Task: estimate the DFT (PBEsol) result for Hf6CSb (space group R-3).
Answer: E_f -0.4 eV per atom

Task: estimate the hybrid DFT (HSE06) result for Y5CSe4 (space group I4/m).
Answer: E_f -1.7 eV per atom

In the lab, Al2Cu (I4/mcm) shows a formation enthalpy of -40.2 kJ/mol, or -0.139 eV/atom (θ).
Q: What does hybrid DFT (HSE06) give for khatyrkite (Al2Cu)?
A: The E_f is -0.1 eV per atom.

Task: estimate the rev-vdW-DF2 result for TiCo4Cu (space group F-43m).
Answer: E_f -0.1 eV per atom